## vacancy on the Si site near the interface of SiO2 and relaxed Si0.25Ge0.75 (001), 1.0 Å into the Si0.25Ge0.75 from interface 1, at a site bonded to 1 Ge + 1 O + 2 Si
HSE06 results
remark: one site in one model; one charge is only metastable; the defect moves or rebonds away from this site; includes a wider rearrangement of the stack; its rebonding leaves an atom further out short of a bond; not converged with the cell's size; this method missed its lab check; includes rebonding
vertical level above valence band of Si0.25Ge0.75 (charge -3 to -2): 0.78 eV
mass-weighted displacement ΔQ between the charge states (-2/-3): 25.7 amu^½ Å